| Crystal | Space group | System | Theory | Remark | Result |
|---|---|---|---|---|---|
| beta-Si3N4 | P63/m | Os on Si's site, net spin 1 μB at charge +1 and 0 μB at charge 0 | DD-r²SCAN | - | ΔQ in the one-dimensional configuration coordinate diagram (+1/0) 1.74 amu^½ Å; maximum ionic displacement between the +1 and 0 charge states 0.11 angstrom |
| zinc-blende SiGe | F-43m | Re on Si's site, an ordered alloy, net spin 1 μB at charge 0 and 0 μB at charge -1 | hybrid DFT (HSE06) | - | ΔQ in the one-dimensional configuration coordinate diagram (0/-1) 0.77 amu^½ Å; maximum ionic displacement between the 0 and -1 charge states 0.03 angstrom |
| α-quartz SiO2 | - | Pt_Si, total magnetic moment 1 μB for q = -1 and 0 μB for q = -2, metastable configuration at q = -2 | DD-r²SCAN | - | ΔQ in the one-dimensional configuration coordinate diagram (-1/-2) 2.87 amu^½ Å; maximum ionic displacement between the -1 and -2 charge states 0.26 angstrom |
| sinoite (Si2N2O) | - | V_O, net spin moment: 1 μB for charge +1, 0 μB for charge 0 | HISS | one charge is never the lowest (negative U) | ΔQ in the one-dimensional configuration coordinate diagram (+1/0) 3.06 amu^½ Å; maximum ionic displacement between the +1 and 0 charge states 0.35 angstrom |
| beta-Ga2O3 | C2/m, monoclinic | Te_O, 3-fold Ga-coordinated O site, mean distance 1.91 Å, total magnetic moment 0 μB for q = +4 and 1 μB for q = +3 | DFT (r2SCAN) | the same atoms are lower as another defect; one charge is never the lowest (negative U) | ΔQ in the one-dimensional configuration coordinate diagram (+4/+3) 5.08 amu^½ Å; maximum ionic displacement between the +4 and +3 charge states 0.74 angstrom |
| 4H-SiC | - | W_i, net spin moment: 1 μB for charge +3, 0 μB for charge +2 | DD-r²SCAN | - | ΔQ in the one-dimensional configuration coordinate diagram (+3/+2) 1.80 amu^½ Å; maximum ionic displacement between the +3 and +2 charge states 0.12 angstrom |
| bixbyite In2O3 | Ia-3 | vacancy of In, on the In site with 6 O neighbours at a mean 2.19 Å, net spin 3 μB at charge +2 and 2 μB at charge +1 | HISS | the same atoms are lower as another defect; the spin is unsure | ΔQ in the one-dimensional configuration coordinate diagram (+2/+1) 3.08 amu^½ Å; maximum ionic displacement between the +2 and +1 charge states 0.17 angstrom |
| InGaZnO4 | P2/m | S on O's site, with its cations ordered, on the O site with 1 Ga + 3 In neighbours at a mean 2.15 Å, net spin 1 μB at charge +1 and 0 μB at charge 0, in a metastable form at charge +1 | DD-r²SCAN | one charge is never the lowest (negative U) | ΔQ in the one-dimensional configuration coordinate diagram (+1/0) 2.99 amu^½ Å; maximum ionic displacement between the +1 and 0 charge states 0.26 angstrom |